Calculated properties

[rev-vdW-DF2] SiH2I2 on Co/Si-terminated CoSi(100) with 3.4 preadsorbed CO per nm², 1.17 nm² surface supercell (remark: an adsorbed state may be short-lived): minimum bond length from adsorbed-species silicon to surface cobalt = 2.22 Å, minimum bond length from adsorbed-species hydrogen to surface cobalt = 1.53 Å, minimum bond length from adsorbed-species iodine to surface cobalt = 2.57 Å, largest I-Si bond length inside the adsorbate = 2.71 Å, largest Si-H bond length inside the adsorbate = 1.87 Å
[PBEsol on rescaled r²SCAN geometries] Cu in Fm-3m, #225, cleavage along a (100) plane doped with Mn at Cu sites, 3.92 Mn atoms/nm² (1 per 4 primitive surface cells), charge-neutral supercell, cleaved between atomic layers 1.79 Å apart (remark: the same calculation in r2SCAN missed its lab check): change in relaxed work of separation per Mn atom (bulk-to-surface segregation energy, negative if embrittling) = 0.10 eV, relative change in relaxed cleavage energy compared with the pristine crystal = 1.7 %
[r²SCAN ΔSCF on r²SCAN+rVV10 geometries] Si3N4(0001) (β phase, NH2: 6.0 nm⁻², NH: 6.0 nm⁻²), Ni atom (in C5H5Ni; bonded to 2 C, and to 3 N of the surface) of the adsorbed product of the step N-H* + NiCp2 → N-Ni(C5H5)* + CpH, adsorbate coverage of 0.67 per nm² (remark: its lab check passed, but had no case like this; its calibration, in a metal, may not carry over; the product may have lower forms; less sure, as electrons probably drifted into a level that the hole pulls down; functionals disagree widely; less sure for a transition metal in a compound): Ni 2p3/2 binding energy (referenced to the vacuum level of the adsorbate-free surface, calibrated to one measured line) = 857.13 eV
[DFT-r2SCAN] Rh in Fm-3m, cleavage through a sheet of interstitial H in the (111) plane, 8.0 H per nm² or 1 per 2 primitive cells of the plane, neutral cell, cut between atomic planes 2.19 Å apart, with H on the relaxed surface after cleaving: QTAIM atomic charge q(H) = -0.17 e, minimum H-Rh distance = 1.82 Å, vertical position of H with respect to the outermost host atom (positive outward) = 0.96 Å
[r²SCAN+rVV10] single Ag atom adsorbed on clean MgO(100): shortest distance to an O atom at the most stable adsorption site = 2.31 Å, height h at the preferred adsorption site, above the top atom of the clean surface = 2.33 Å, net atomic charge from Bader analysis at the most stable site = -0.14 e, magnitude of the Hirshfeld atomic spin population N↑ − N↓ of the adatom at the minimum-energy site = 0.73 Bohr magnetons
[DFT-HSE06] Si-I, sodium–platinum complex (Na_{i}–Pt_{Si}), charge 0, spin 1/2, about C1 symmetry, nucleus: Pt with 4 Si at 2.32 to 2.38 Å and 1 Na at 2.67 Å, part of the defect and with the most spin (remark: transition-metal guests' couplings missed their lab check; the ground state is unsure; the orbital term is left out, and may be large): ¹⁹⁵Pt dipolar hyperfine constant A_dip (A∥ = A_iso + 2A_dip) = 244 MHz
[HSE06 on r²SCAN geometries] In-Zn-O in the amorphous phase (In:Zn at. ratio 2:1), O atom (neighbours In at 2.12 Å (which has 6 O), In at 2.14 Å (3 O), Zn at 2.15 Å (4 O), In at 2.20 Å (5 O); 2.47 Å from the defect) at an O vacancy with one H 3.6 Å away (charge 0; as H on metal; the missing O was bonded to 3 In; the metals nearest to the vacant site are In at 2.0 Å, In at 2.0 Å, In at 2.7 Å, In at 3.4 Å and In at 3.5 Å) (remark: not checked against measurements; a learned potential made the glass; it may ionize in a larger cell; this form is never the stable one in HSE06): oxygen-17 isotropic hyperfine coupling (HFC) = -28.9 MHz, principal value of A(¹⁷O) with the smallest magnitude = -21.4 MHz, intermediate-magnitude ¹⁷O A-tensor principal component = -21.6 MHz, largest-magnitude principal component of the oxygen-17 hyperfine interaction = -43.9 MHz
[DFT-r2SCAN] Ga-Zn-O in the amorphous phase (Ga:Zn at. ratio 2:1), Ga atom (bonded to 4 O; 3.44 Å from the defect) at an O vacancy holding two H (charge +2; as one H on metal and a hydroxyl; the missing O was bonded to 2 Ga and 2 Zn; nearest metals Ga at 1.7 Å, Ga at 2.3 Å, Zn at 2.4 Å, Zn at 2.5 Å and Ga at 3.5 Å) (remark: such values missed their lab check; a learned potential made the glass): quadrupole interaction constant C_Q of the ⁷¹Ga nucleus = 22.3 MHz, EFG asymmetry parameter η = 0.72
[r²SCAN on r²SCAN+rVV10 geometries] hydroxylated m-ZrO2(-111) slab with 4.5 bridge-bonded OH per nm² of surface, Hf atom (bonded to 4 F, and to 2 O of the surface) of intact adsorbed HfF4, adsorbate coverage of 0.75 per nm² (remark: a bond of the surface opens): Bader effective charge of hafnium in the ground state = 2.74 e, Bader charge on Hf in the core-hole state, including the charge of the hole = 2.96 e, increase in the adsorbate's Bader electron population with the core hole (an overestimate of the charge transfer) = 0.38
[transition-state theory with Eckart tunneling on PBE0-D3(BJ)//ωB97X-D3(BJ)] gas-phase reaction between Sn(CH3)4 and GeH2 yielding the insertion product Sn(GeH2CH3)(CH3)3 (remark: the same calculation in ωB97M-V missed its lab check on rates; may be far slower at low pressure): log10 of the bimolecular rate constant in cm³/(molecule·s) at 100 °C (high-pressure limit) = -13.4, log10 of the bimolecular rate constant in cm³/(molecule·s) at 200 °C (high-pressure limit) = -13.4, log10 of the bimolecular rate constant in cm³/(molecule·s) at 300 °C (high-pressure limit) = -13.4, log10 of the bimolecular rate constant in cm³/(molecule·s) at 400 °C (high-pressure limit) = -13.4
[r²SCAN+rVV10] α-cristobalite SiO2(101) slab bearing 4.9 single silanols (≡Si-OH) per square nanometer of surface, band of the antisymmetric Mo-Cl stretch of Cl bonded to Mo (the lower in wavenumber of 2 such; one mode per cell) at the reacting site after the step O-MoCl4* + SiH4 → O-MoHCl3* + SiH3Cl (earlier: MoCl5 binds at O-H and loses Cl as HCl), 1.6 nm² supercell (remark: such values missed their lab check in r2SCAN+rVV10; noisy force constants; the product may have lower forms; less sure, as it couples to atoms that were held): harmonic frequency = 332 1/cm
[PBEsol on HSE06 geometries] θ-Al2O3 in C2/m, #12, vacancy–fluorine complex (V_{O}–F_{O}), charge 0, spin 1/2, on the O site with 3 Al at a mean 1.83 Å and the O site with 3 Al at a mean 1.79 Å, about C1 symmetry, nucleus: Al with 5 O at 1.88 to 2.04 Å, 2.84 Å from the atom with the most spin (remark: the isotropic part lacks core polarization): ²⁷Al isotropic hyperfine coupling constant = 565 MHz, ²⁷Al dipolar hyperfine coupling b (A∥ = a_iso + 2b) = 18.0 MHz
[r²SCAN+rVV10//rev-vdW-DF2] formation of Al(CH3)2* and H* from AlH(CH3)2* on the Al/Ir-terminated IrAl(110) slab with Al preadsorbed at an areal density of 3.9 nm⁻², 1.02 nm² surface supercell (remark: the same calculation in rev-vdW-DF2 missed its lab check on clean surfaces' barriers; the clean surface was searched harder than the layer; no saddle was found on the path; the clean surface's value is doubtful): change in energy of the proposed path's highest point on going from the clean to the covered surface, both measured from the gas = 1.20 eV
[RPBE] Co in Fm-3m, Ar trapped at a vacancy, ferromagnetic, Ar next to 12 Co: QTAIM atomic charge q(Ar) = -0.21 e, argon atomic volume V from Bader partitioning = 14.1 Å³, magnetic moment on the Ar atom = 0.05 Bohr magnetons, change in total magnetic moment relative to the perfect crystal = -2.3 Bohr magnetons
[PBE0-D3(BJ)/SMD//B3LYP-D4 with no outer waters] aqueous conversion of [Ru(HO2)3(H2O)3]⁺ (distorted octahedral, singlet, ligand bound by 3 O, protonated at O ×3) to [Ru(HO2)3(H2O)2]⁺ (trigonal bipyramidal, singlet, ligand bound by 3 O, protonated at O ×3), balanced by liquid water; ligand, in any protonation state: peroxide (remark: not checked against measurements; a structure keeps a stray imaginary mode): standard-state Gibbs free energy change (25 °C) = -7.6 kJ mol⁻¹
[r²SCAN+rVV10] amorphous Si52N56H16 (a model of Si-rich SiN:H at 13 at.% H concentration), reaction Si-Si + NH3 → Si-NH2 + H-Si of one molecule with one Si-Si bond, at one 2.43 Å bond picked for a low transition state, with the attacked Si bonded to 3 N and 1 Si, and the leaving Si to 1 H, 2 N and 1 Si at angles of 106°, 110° and 117° to the bond, at the transition state (remark: the glass is a bond-switching model; other bonds change too; the highest of 2 saddles; leaves out any barrier to the bond's final parting; a higher saddle may lie on the way): ν_imag (rest of the glass frozen) = 902 1/cm, separation between the attacked Si and the departing Si = 3.16 Å, interatomic distance from the attacked Si center to the N of the reacting molecule = 3.01 Å, N(molecule)–H(transferred) distance = 1.19 Å, internuclear distance r from the migrating H to the leaving-group Si = 2.25 Å
[optB88-vdW//rev-vdW-DF2] SiHI2 adsorbed on (112)-oriented, Si-terminated tetragonal MoSi2 after prior adsorption of 8.1 Cl atoms/nm², 1.24 nm² surface supercell (remark: the same calculation in rev-vdW-DF2 missed its lab check on clean surfaces; the surface itself rearranges; the layer rearranges into a higher form than its reference, and a lower one may exist; the layer has a lower arrangement that the search missed; may include a further rebuilding of the surface): formation energy relative to HI(g), SiH4(g) and H2(g) = -1.11 eV
[DFT-r2SCAN] Ru interstitial in a-WO3, q = +2, midgap Fermi level, mean over the most stable site in each supercell (remark: not checked against measurements; a learned potential made the glass; the glass settled further in some cells): solution energy relative to bulk Ru = -0.99 eV, solution energy relative to an isolated Ru atom = -7.26 eV
[DFT-HSE06] zinc-blende GaAs, nitrogen–gallium complex (N_{As}–Ga_{As}), q = +1, S = 1/2, approximately C1 symmetry: summed spin population Σρ(As) = 0.37 electrons, summed spin population Σρ(Ga) = 0.63 electrons, summed spin population Σρ(N) = 0.00 electrons
[ωB97X-D3(BJ)] transition state of the gas-phase abstraction Rh(MeCp)(chd) + F → Rh(cyclo[CH2CHCHCHCHCH])(MeCp) + HF, doublet path; chd: 1,3-cyclohexadiene: modulus of the imaginary frequency ω‡ = 1312 1/cm, additional inter-reactant Rh–F bond distance = 2.21 Å, Rh–F Mayer BO (additional inter-reactant bond) = 0.30, Σq_Hirshfeld (atoms of reactant 1) = 0.25 e, Nα − Nβ on the first reactant fragment = 0.95
[ωB97M-V//ωB97X-D3(BJ)] gas-phase dissociation Hf(NMe2)3(OSiH3)⁺ → Hf(NMe2)3⁺ + SiH3O (remark: not checked against measurements): fragmentation energy at 0 K = 4.25 eV
[r²SCAN with a full core hole] amorphous InGaZnO4 quenched at 3 K/ps, O atom (neighbours Ga at 1.87 Å (which has 4 O), Zn at 2.09 Å (4 O), In at 2.15 Å (5 O), In at 2.27 Å (6 O); 2.25 Å from the defect) at an O vacancy (charge +2; the missing O was bonded to 2 In, 1 Ga and 1 Zn; nearest metals In at 2.0 Å, Zn at 2.1 Å, Ga at 2.3 Å, In at 2.8 Å and In at 2.8 Å), 1 eV line broadening, absolute energy scale set by the measured peak of ZnO (remark: not checked against measurements; a learned potential made the glass; includes a lasting rearrangement of the glass): oxygen K-edge photoabsorption cross section at peak 1 of 2 = 1.02 Mb, O K-edge XAS peak cross-section (peak 2 of 2) = 0.93 Mb
[HISS] V_O–N complex near the a-La2O3/a-SiO2 interface, 1.8 Å into the a-La2O3 from interface 1 (remark: one site in one model; a metastable level in HSE06; the passivant doesn't stay bonded at the defect; includes a wider rearrangement of the stack; an unsure charge correction; the same calculation in HSE06 missed its lab check): +3/+2 trap level above the valence band edge of amorphous La2O3 = 2.58 eV
[RPBE on rescaled rev-vdW-DF2 geometries] interstitial P in the Mo(110) subsurface, P in its lowest-energy position at 2.15–4.3 Å depth, 1.8 atoms nm⁻² (remark: the same calculation in rev-vdW-DF2 missed its lab check on pure metals; in this small cell a structure with slid planes lies lower): ΔE_abs for PH3(g) → P(abs) + 3/2 H2(g) (negative if exothermic) = 4.11 eV, E_rel with respect to P_ads = 6.16 eV
[RPBE//rev-vdW-DF2] reaction Ni(Me-amd)2* → Ni(CH3NC(CH3)NCH2)(Me-amd)* + H* on Ni/Si-terminated NiSi(111) precovered with 2.6 H per nm², 1.54 nm² cell, Me-amd: N,N'-dimethylacetamidinate: ETS − EIS, with the adsorbed reactant as initial state = 1.12 eV, apparent activation barrier, referenced to the gas-phase reactant = -0.79 eV, change in apparent activation energy relative to the clean surface, both measured from the gas phase = 0.17 eV
[transition-state theory with Eckart tunneling on ωB97M-V//ωB97X-D3(BJ)] gas-phase oxidative addition Ir(Me-amd)(CO) + H2 → IrH2(Me-amd)(CO), Me-amd: N,N'-dimethylacetamidinate (remark: this method missed its lab check on rates; in ωB97M-V at 300 °C it's limited by collisions, so only an upper bound; a lower saddle may exist; overstated, as the saddle lies below the reactants; may be far slower at low pressure): log10 of the reaction efficiency k/k_coll at 100 °C in the high-pressure limit = 0.0, log10 of the reaction efficiency k/k_coll at 200 °C in the high-pressure limit = 0.0, log10 of the reaction efficiency k/k_coll at 300 °C in the high-pressure limit = 0.0, log10 of the reaction efficiency k/k_coll at 400 °C in the high-pressure limit = 0.0
[ωB97M(2) with measured sublimation enthalpies] formation of Ni(s), CO2(g) and 2 HCl(g) from NiCl2(g) and HCOOH(g) (remark: the same calculation in ωB97M-V missed its lab check): reaction enthalpy at 298 K = -1.19 eV
[rev-vdW-DF2] the reaction Co(iPr-amd)2* → Co(CH3CH(CH3)NC(CH2)NCH(CH3)CH3)(iPr-amd)* + H* on Si-terminated CoSi2(111) precovered with 4.0 CH3 per nm², 1.49 nm² cell, iPr-amd: N,N'-diisopropylacetamidinate (remark: this method missed its lab check on clean surfaces' barriers; the clean surface was searched harder than the layer; it binds differently on the clean surface): change in apparent activation energy relative to the clean surface, both measured from the gas phase = 1.89 eV
[binary-encounter-Bethe (BEB) theory on G0W0 levels//ωB97X-D3(BJ)] gaseous Pt(allyl)2, name: bis(allyl)platinum (remark: not checked against measurements): total cross section for ionization by electron impact at 8 eV = 0.0391 Å², total cross section for ionization by electron impact at 10 eV = 0.995 Å², total cross section for ionization by electron impact at 12 eV = 2.58 Å², total cross section for ionization by electron impact at 15 eV = 5.57 Å², total cross section for ionization by electron impact at 20 eV = 10.9 Å², total cross section for ionization by electron impact at 30 eV = 18.2 Å²
[DFT-r2SCAN] Ba interstitial in a-InGaZnO4, q = +2, cell-to-cell mean (remark: a learned potential made the glass): E_strain of the glass (transition state of migration) = 5.28 eV
[TASK on r²SCAN+rVV10 geometries] MoSe2 (2H polytype, P63/mmc) containing 3.2×10²⁰ Cl atoms per cm³ on 1% of its Se lattice sites, bulk layered crystal, periodic neutral dopants, undoped r2SCAN+rVV10 lattice, site symmetry 3m, no SOC (remark: not checked against measurements; another form is close in energy, and other methods may prefer it; its carriers are neither clearly free nor bound): undoped-host energy of the conduction valley 0.25 of the way from K toward H, measured from the CBM = 0.032 eV, Ev − Ev,K (undoped host) = 0.330 eV, doping-induced change in the energy separation between the valence band maximum and the valence valley at K = -0.004 eV
[RPBE on r²SCAN geometries] Al1 Sc1 in Pm-3m, #221, osmium diffusion by exchange with a vacancy, Os_Sc + V_Sc start, lowest-energy pair with Os on the Al site, rich limits from the elemental phases or spontaneous vacancy formation, competing phases ignored (remark: the same calculation in r2SCAN missed its lab check; diffusion in real samples may be far faster): diffusion activation energy at the equilibrium vacancy concentration under Sc-rich conditions = 2.07 eV, diffusion activation energy at the equilibrium vacancy concentration under Al-rich conditions = 1.21 eV